According to phonons alone in r2SCAN, at 300 K, Ni2Po2Br (#166) has an electron MFP at 300 K from r²SCAN of 7.9 nm.
According to r2SCAN+rVV10, MgRhH2 (#123) has an atomic volume of 9.2 Å³/atom.
At the Boltzmann equation in PET-MAD, on a structure that the potential relaxed and DFT didn't level, Sr6PbSI12 (#148) (temperature: 300) shows a Tr(κL)/3 at 300 K (BTE, ML interatomic potential) of 0.42 W m-1 K-1, a κph at 300 K along the most thermally conductive direction, from the BTE using a machine learning potential (MLP) of 0.50 W m-1 K-1, a smallest eigenvalue of κ_lat (ML potential, phonon BTE, T = 300 K) of 0.38 W m-1 K-1, a ratio of largest to smallest principal lattice thermal conductivity at 300 K from the phonon Boltzmann equation with a machine-learnt potential of 1.31, an isotropic average of κl at 300 K in the absence of isotopic disorder (MLFF-based Boltzmann transport calculation) of 0.42 W m-1 K-1 and a phonon ⟨Γ/ω⟩ at 300 K (MLIP, BTE) of 4.7 %.
At the DFT-PBE level, Ba2Pb (#129) shows an E_f of -0.49 eV atom⁻¹. Measurements on Ba2Pb (Pnma) find a formation enthalpy of -201 kJ/mol.
At the DFT-HSE06 level, Ag2Bi2SeS3 (Imm2) shows an E_f of -0.25 eV atom⁻¹.
According to DFT-r2SCAN, TlICl (#139) has an electronic dielectric constant of 5.04.
At the DFT-r2SCAN level, NaPo6Te2 (#148) shows a density of 7.96 g/cm³, a formation energy ΔEcp relative to the most competing phases of 115 meV per atom, a cohesive energy (E_coh) of 2.18 eV atom⁻¹ and a total DOS at the Fermi energy of 0.46 per eV per atom.
At the DFT-PBE level, SrIr2Si2 (#139) (wavelength: 800, thickness: 10) shows a lowest principal plasma energy of 3.61 eV, a 800 nm reflectivity of 57 %, a −ε′/ε″ (800 nm) of 0.00, a CIE L* of 71, an a* (+ red, − green) of 3 and a b* value of 5.
At the DFT-r2SCAN level, NaBiTi2O6 (BNT) (#1) shows a density of 5.98 g/cm³, a formation energy ΔEcp relative to the most competing phases of 12 meV per atom and a cohesive energy (E_coh) of 5.62 eV atom⁻¹. In the lab, Na0.5Bi0.5TiO3 (alloy, rhombohedral perovskite, R3c) shows a density of 6.01 g/cm³ (ceramic, X-ray density, powder XRD Rietveld).
At the r2SCAN+rVV10 level, K3InP2 (Ibam) shows a pressure coefficient of the mean refractive index of -16.74 10⁻³ per GPa, a stress-optical constant C_max of 30.6 per TPa, a maximum M2 (longitudinal acoustic mode) of 26.46 10⁻¹⁵ s³/kg and a largest Brillouin scattering figure of merit n⁷p²/ρv of 98.0 10⁻⁹ m² s/kg.
At the DFT-r2SCAN level, FeNi3H (#221) shows a transport spin polarization of 69 %, a minimum plasma energy ħω_p over all directions of 3.90 eV, a maximum plasma frequency over all directions of 3.90 eV, an electron mean free path–resistivity product λρ_0 of 19.6 10⁻¹⁶ Ω m², a resistivity × electron MFP, best axis of 19.6 10⁻¹⁶ Ω m² and a ρ0λ along the worst transport axis of 19.6 10⁻¹⁶ Ω m².
According to DFT-r2SCAN, LiYCu2O4 (#123) has a density of 5.49 g/cm³, a formation energy ΔEcp relative to the most competing phases of 98 meV per atom and a cohesive energy (E_coh) of 4.99 eV atom⁻¹.
According to DFT-r2SCAN, Sr6Si2NH (#146) (remark: the magnetic order is undecided) has a maximum local moment m_max of 0.16 μ_B, a net magnetization of 0.00 T, an unsigned degree of spin polarisation at EF of 94 % and an energy gain of the FM state over the most stable alternative spin configuration of 2 meV per magnetic atom.
At the DFT-r2SCAN level, NaHg2O2Br (#180) shows a magnetic moment per atom of 0.00 μ_B/atom.
According to DFT-r2SCAN, Zr3C (P63/mmc) has an atomic volume of 18.8 Å³/atom.
At the DFT-r2SCAN level, ThZrP2 (R-3m) shows a density of 7.38 g/cm³, a formation energy ΔEcp relative to the most competing phases of 39 meV per atom, a cohesive energy (E_coh) of 6.21 eV atom⁻¹ and a total DOS at the Fermi energy of 0.48 per eV per atom.
At the r2SCAN+rVV10 level, Rb2S3 (Cmc21) shows a computed energy gap of 1.58 eV.
According to r2SCAN+rVV10, LiICl2 (#166) has a density of 3.22 g/cm³, a formation energy ΔEcp relative to the most competing phases of 73 meV per atom and a cohesive energy (E_coh) of 2.54 eV atom⁻¹.
According to DFT-r2SCAN, ZnMoN2 (#186) (temperature: 300) has a r2SCAN-BTE orientationally averaged lattice thermal conductivity at 300 K in the isotopically pure limit of 19.94 W m-1 K-1, a r2SCAN BTE 4ph share of heat-carrying phonon scattering at T = 300 K of 7 % and a mean free path above which phonons carry half of the heat at 300 K (Boltzmann transport, r²SCAN) of 23.4 nm.
At the r2SCAN with independent particles and HSE06's gap level, ZnTi3Nb2O12 (#65) shows an ε∞ (IPA) of 5.73, a V-number of 16.6, a polarization anisotropy of the absorption onset of 0.15 eV and an optical absorption coefficient α at 589 nm of 0.00 per μm.
At the r2SCAN+rVV10 level, KBF4 (I-42m) shows a bulk modulus B of 23 GPa, a modulus of rigidity of 6 GPa and a Young's modulus E of 17 GPa.
At the r2SCAN with spin-orbit coupling level, PtI4 (platinic iodide) (#65) shows an E_inv (r2SCAN, negative for inverted bands) of 0.16 eV.
At the DFT-r2SCAN level, TaCr3H8 (#221) shows a magnetic moment per atom of 0.77 μ_B/atom.
According to r2SCAN+rVV10, HfBr2Cl2 (#13) has a static dielectric constant of 5.5.
According to DFT-r2SCAN, K2NiSe2 (#71) has an optical dielectric constant calculated with r2SCAN of 5.73.
According to r2SCAN+rVV10, La3Ir2HgC2 (#47) has a maximum plasma frequency over all directions of 5.75 eV and a plasma frequency anisotropy (ωp,max − ωp,min) of 3.09 eV.
At the DFT (LDA) level, LiAcCl4 (#88) shows a TD-DFT optical penetration depth δp at λ = 30.4 nm of 153.5 nm, a TD-DFT optical penetration depth δp at λ = 58.4 nm of 8.7 nm, a TD-DFT reflectivity R at λ = 30.4 nm of 0.38 %, a TD-DFT reflectivity R at λ = 58.4 nm of 9.4 % and a 1/e absorption depth at 30.4 nm normalised to that at 58.4 nm of 17.6.
At the DFT-PBEsol level, ThAl3 (#194) shows an isochoric thermal pressure coefficient γV at 300 K calculated with PBEsol of 2.63 MPa/K.
At the DFT-r2SCAN level, MoTcZn (P4/nmm) (no spin) shows an E_f of 0.06 eV atom⁻¹.
At the r2SCAN+rVV10 level, TlAu3S2 (#164) shows a hole effective mass in the heaviest direction of 0.88 m0, a splitting between the top two valence bands at the VBM of 0.00 eV, a minimum energy separation to the next conduction band for states near the CBM of 1.85 eV and a smallest energy separation to the next band among states near the valence band maximum of 0.00 eV.
At the DFT-r2SCAN level, PaBO4 (#141) shows an E_f of -3.29 eV atom⁻¹.
According to r2SCAN+rVV10, NiTiTe5 (#63) (no spin) has an atomic volume of 25.9 Å³/atom.